First-principles data

HSE06 ΔSCF on r2SCAN+rVV10 geometries gives an N atom (in C6H14NSi; bonded to 2 C and Si) of reacted SiH3(NiPr2) (split into C6H14NSi (on N and Si), H (on Si) and 2 × H (on N)) on clean (0001) surface of β-Si3N4 (adsorbed at an areal density of 0.67/nm²) (remark: its lab check passed, but had no case like this; the surface is metastable, as it has a lower form; other products may be lower) a N 1s binding energy (referenced to the vacuum level of the adsorbate-free surface, calibrated to one measured line) of 403.45 eV and a N 1s relative binding energy (substrate line set to zero) of 0.80 eV.